Calculated properties

MACE-MPA-0 (machine-learned potential) gives Ag3Zn3In (space group P63/m) an E_form of 0.0 eV/atom.

MACE-MPA-0 (machine-learned potential) predicts that the Ti-Nb-Mo-Fe compound Ti4NbMo3Fe4 (space group P2/m) has a bulk modulus K of 161 GPa.

DFT (PBEsol) predicts that ordered Ga0.6Al0.4Sb (space group C2) has a closest atom–atom distance of 2.647 angstrom.

r2SCAN meta-GGA gives the neutral point defect Vac(Sn) (site 1 of 3) in ordered Sn0.75Ge0.25O2 (space group Pmmm) (24-atom cell, from the pure elements) an E_form of 12.9 eV.

PBEsol+DMFT gives the aluminum iron silicide AlFe9Si6 (space group C2/m) (far pair) a largest persistent d-electron local moment in the paramagnet of 1.046 Bohr magnetons and a maximum instantaneous local moment of a d shell of 1.967 Bohr magnetons.

PBEsol+DMFT gives ordered TaMo0.5W0.5N (space group P4mm) a calculated E_g of 0.0 eV.

DFT (PBEsol) gives YHf2N3 (space group P-3m1) an elastic stiffness c33 of 437.3 GPa, an elastic stiffness c44 of 188.8 GPa, a ν_VRH of 0.219, a polycrystalline longitudinal elastic wave velocity v_l of 6.492 km s⁻¹, a transverse acoustic velocity v_T in polycrystalline form of 3.894 km s⁻¹ and an elastic Debye temperature θ_D of 557.2 K.

DFT-LDA gives the point defect Nb(Te) in a sheet of ZrTeS4 (1 in 6) (remark: doubtful: it includes the strain energy of another functional's geometry) a substitutional energy of -2.9 eV.

r2SCAN meta-GGA gives B2 ScZn a density of electronic states g(E) within roughly 0.2 eV on either side of the Fermi level of 0.793 states/eV per atom and a mean magnitude of the group velocity on the Fermi surface of 4.145 10⁵ m/s.

r²SCAN+rVV10 gives TiGeO4(001) (space group P21/c) (9.8 Å film) a calculated E_g of 2.4 eV.

LDA+SOC gives SrPt3Ga2 (space group P6/mmm) (remark: doubtful) a density of electronic states g(E) within roughly 0.4 eV on either side of the Fermi level of 0.260 states/eV per atom.

optPBE-vdW predicts that a (110) slab of Ni-Au-Zn compound Ni3AuZn2 (space group P4/mmm) (5.9 Å film) has an electron work function of 5.1 eV.

r²SCAN+SOC predicts that the neutral point defect H(i) in Ba7BiSb2O2 (space group I4/mmm) (24-atom cell, from the pure elements) (remark: doubtful: it includes the strain energy of another functional's geometry) has an E_form of -0.6 eV.

DFT (PBEsol) predicts that FeIr3Ga2 (space group P4/mmm) has a unit cell dimension a of 2.993 angstrom, a unit cell dimension c of 9.046 angstrom, a mass per unit volume of 15.82 g/cc, a mean nearest-neighbour distance of 2.587 angstrom and a closest atom–atom distance of 2.576 angstrom.

SG4 predicts that spinel MgGa2O4 has a polycrystalline longitudinal elastic wave velocity v_l of 7.337 km s⁻¹, a transverse acoustic velocity v_T in polycrystalline form of 3.860 km s⁻¹ and an elastic Debye temperature θ_D of 588.1 K.

HSE06 hybrid DFT predicts that a (11-20) slab of Sr-Ni-Al compound SrNiAl2 (space group R-3m) (12.5 Å film) (remark: doubtful: it includes the strain energy of another functional's geometry) has a surface energy γ of 1.1 J/m2.